DFT results

r2SCAN+U predicts that Co2Ta2O7 (C2/m) has a gap slope with pressure of -32.1 meV/GPa, a computed gap slope with log volume of 2.89 eV, a computed least direct gap slope with log volume of 2.89 eV, a log moment slope with log volume of 0.03 and a hydrostatic bulk modulus of 90.1 GPa.

r2SCAN+rVV10 gives Ag(XeF2)2(PF6) (I4/mcm) a gap slope with pressure of -49.2 meV/GPa, a computed gap slope with log volume of 1.77 eV, a computed least direct gap slope with log volume of 2.59 eV and a hydrostatic bulk modulus of 36.0 GPa.

r2SCAN+rVV10 gives stannite Ag$_{2}$CdGeSe$_{4}$ a gap slope with pressure of 32.1 meV/GPa, a computed gap slope with log volume of -1.81 eV, a computed least direct gap slope with log volume of -1.81 eV and a hydrostatic bulk modulus of 56.4 GPa.

r2SCAN+U predicts that Ca2CrO3(PO4) (Cm) has a gap slope with pressure of -4.5 meV/GPa, a computed gap slope with log volume of 0.38 eV, a computed least direct gap slope with log volume of 0.18 eV, a log moment slope with log volume of 0.18 and a hydrostatic bulk modulus of 84.7 GPa.

r2SCAN+U gives BaV2(P2O7)2 (P-1) a gap slope with pressure of 6.3 meV/GPa, a computed gap slope with log volume of -0.34 eV, a computed least direct gap slope with log volume of -0.20 eV, a log moment slope with log volume of 0.03 and a hydrostatic bulk modulus of 53.7 GPa.

DFT-r2SCAN gives K$_{2}$SnCl$_{2}$F$_{4}$ (I4/mmm) a gap slope with pressure of 51.7 meV/GPa, a computed gap slope with log volume of -0.97 eV, a computed least direct gap slope with log volume of -1.22 eV and a hydrostatic bulk modulus of 18.7 GPa.

In experiments on SnS (alpha), the bulk modulus is 36.6 GPa. r2SCAN+rVV10 predicts that tin monosulfide (P2$_{1}$2$_{1}$2$_{1}$) has a gap slope with pressure of -77.2 meV/GPa, a computed gap slope with log volume of 1.76 eV, a computed least direct gap slope with log volume of 1.80 eV and a hydrostatic bulk modulus of 22.8 GPa.

r2SCAN+rVV10 predicts that C9H6N12S4Zn4 (R3m) has a gap slope with pressure of -2.5 meV/GPa, a computed gap slope with log volume of 0.07 eV, a computed least direct gap slope with log volume of 0.07 eV and a hydrostatic bulk modulus of 27.2 GPa.